| crystal | symmetry | case | theory | remark | result |
|---|---|---|---|---|---|
| a-SiO2 with an OH site density of 4.1 sites/nm² | - | H2O adsorbed on a full inhibitor layer of pivalic acid (bound by tBuCOOH + OH* → C5H9O2* + H2O; 2.8 per nm²), 1.45 nm² cell | r²SCAN+rVV10 | one patch of a glass that a learned potential made; the slab has a lower form | change in the cell's dipole moment on adsorption (positive if its positive end points outward) -0.12 e Å; zero-point correction to the adsorption energy 0.07 eV; harmonic entropy of adsorption (250 °C, 1 bar) -116 J/(mol K) |
| amorphous phase of In-Ga-Zn-O with 1:1:2 cation stoichiometry | - | O atom (bonded to 2 In and 1 Zn at 1.95 to 2.18 Å), defect-free, quenched sample 5 | r2SCAN | such values missed their lab check; a learned potential made the glass | quadrupole coupling C_Q of ¹⁷O 4.80 MHz; field-gradient asymmetry η 0.19 |
| single gas-phase pair of neutral Si and Bi atoms | - | lowest electronic state found, spin-unrestricted | scalar-relativistic r²SCAN | - | expectation value of S² (0.6 Å apart) 0.76; expectation value of S² (0.7 Å apart) 0.75; expectation value of S² (0.8 Å apart) 0.75; expectation value of S² (0.9 Å apart) 0.75; expectation value of S² (1 Å apart) 0.75; expectation value of S² (1.1 Å apart) 0.76 |
| single Zn atom on S-deficient freestanding monolayer 1H-MoS2, one S atom removed from the top surface | - | where it lands from below | r²SCAN+rVV10 | this method missed its lab check | height above the sheet's mid-plane -4.12 Å |
| HfZrO4 | Pc | F on O's site next to W on Hf's site, an ordered alloy, in its lowest form at each charge | r2SCAN | the supercell may bias an open shell's anisotropy; not checked against measurements | lowest principal value of the elastic dipole (positive if it expands the crystal) (charge 0) 2.5 eV; middle principal value of the elastic dipole (positive if it expands the crystal) (charge 0) 4.4 eV; highest principal value of the elastic dipole (positive if it expands the crystal) (charge 0) 6.4 eV |
| bis(N,N'-diisopropylacetamidinato)iron adsorbed on bare Cu(111) | - | coverage 0.67 per nm², intact | r²SCAN+rVV10 | partly dissociated, with a bond stretched by over 18% | shortest bond from adsorbate Fe to surface Cu 2.49 Å; shortest bond from adsorbate N to surface Cu 2.09 Å; largest change in Fe-N bond length on adsorption 1.159 Å; largest change in C-N bond length on adsorption 0.065 Å; largest change in C-H bond length on adsorption 0.013 Å |
| O adsorbed on free-standing single-layer h-BN | - | - | r²SCAN+rVV10 | the conduction band edge is a weakly bound state; such values missed their lab check | transition level below conduction band (0/-1) 2.63 eV; transition level below conduction band (-1/-2) -0.55 eV |
| aqueous cleavage of the Si-Si bond of SiH(OSiH3)2-SiH3 (a cluster model of silicon's native oxide) by HF | - | 3 further explicit waters, etchant at 1 mol/L, associative path | r²SCAN-D4/SMD//B3LYP-D4 | this method missed its lab check | Gibbs energy of the reactant complex relative to the separated reactants (25 °C) 34.4 kJ/mol; Gibbs energy of the first transition state relative to the separated reactants (Si-F forms and 2 H transfers, 25 °C) 42.1 kJ/mol; Gibbs energy of the first intermediate relative to the separated reactants (adduct, 25 °C) 43.4 kJ/mol; Gibbs energy of the second transition state relative to the separated reactants (Si-Si breaks, 25 °C) 83.9 kJ/mol; Gibbs energy of the second intermediate relative to the separated reactants (with the bond broken and a new group on the center, 25 °C) 62.7 kJ/mol; Gibbs energy of the product complex relative to the separated reactants (25 °C) -93.5 kJ/mol |
| InGaZnO4 in the R3m structure with 25% Sn occupancy of the Ga positions (dopant density 3.1×10²¹ cm⁻³) | - | crystal with Ga and Zn in separate layers, periodic array of neutral dopants, at the undoped r2SCAN lattice, no spin-orbit coupling | r2SCAN | the same calculation in HSE06 missed its lab check | rise of the absorption edge (undoped host with as many electrons in rigid bands) 1.984 eV; optical effective mass (undoped host with as many electrons in rigid bands) 0.659 m_e; unscreened plasma energy (undoped host with as many electrons in rigid bands) 2.53 eV |
| indium- and gadolinium-codoped wurtzite AlN, with 4.17% and 4.17% of cation sites occupied, respectively | - | stress-free, one quasi-random Al44In2Gd2N48 cell | r²SCAN+rVV10 | - | effective coordination number of Al 4.0; mean bond length of Al 1.897 Å; effective coordination number of In 4.0; mean bond length of In 2.114 Å; effective coordination number of Gd 4.0; mean bond length of Gd 2.210 Å |
| a 4-atom W cluster on Ag(111) | - | lowest form found, unreacted with the surface | r²SCAN+rVV10 | this method missed its lab check | binding energy per atom against isolated adatoms (positive if bound) 2.64 eV; energy per atom relative to the bulk metal 3.37 eV; binding energy per atom against free atoms (positive if bound) 4.98 eV; energy to split into adsorbed clusters of 2 and 2 atoms 4.22 eV |
| reactant complex (RC) for MoOF4 + Si(OH)(CH3)(OSiH3)2 → Mo(OSi(CH3)(OSiH3)2)(OH)F4 (gas phase) | - | singlet; second reactant: a molecular model of a silanol beside a methyl; surface modeled: a low-k organosilicate | r²SCAN-D4//ωB97X-D3(BJ) | not checked against measurements | enthalpy at 298 K relative to the separated reactants -74.7 kJ/mol |
| zero-bias junction of FE Hf0.5Zr0.5O2(001) (Pca2_1) with N-terminated MoN(0001) on both sides | - | 8 cation planes thick, ordered alloy, NiAs-type MoN strained to fit the film, abrupt single-domain model, polarization counted from cubic fluorite, at the interface that the polarization points away from | r²SCAN+rVV10 | not checked against measurements; the electrode is strained by up to 8.1%; an electrode reconstructed; the film reconstructed here | distance from the film's outermost cations to the electrode's first plane 2.25 Å; buckling of the electrode's first plane 0.13 Å; Bader charge of the nearer half of the electrode -1.71 e/nm²; mean Bader charge of the film's outermost O -0.82 e; greatest height of the film's O beyond its outermost cations 0.99 Å |
| H⁻ formation from gaseous OsH2 by electron-induced ion-pair dissociation, leaving OsH⁺ | - | - | PBE0-D3(BJ)//ωB97X-D3(BJ) | not checked against measurements | thermochemical threshold energy at 0 K 10.38 eV |
| IrCl(CO)3* + H* -> Ir(CO)3* + HCl* on Al/Ir-terminated IrAl (110) | - | - | r²SCAN+rVV10//rev-vdW-DF2 | this method puts whole depositions too far uphill | reaction energy (each species adsorbed separately) 1.01 eV |
| SiClF2* → SiF2* + Cl* on the Si-terminated Mo5Si3(110) surface | - | - | harmonic transition-state theory on r²SCAN+rVV10//rev-vdW-DF2 | the same calculation in rev-vdW-DF2 missed its lab check on barriers | log10 of the forward rate constant in s⁻¹ (200 °C) 9.3; log10 of the forward rate constant in s⁻¹ (300 °C) 9.9; log10 of the forward rate constant in s⁻¹ (400 °C) 10.4; log10 of the backward rate constant in s⁻¹ (300 °C, per site at unit coverages) 4.2 |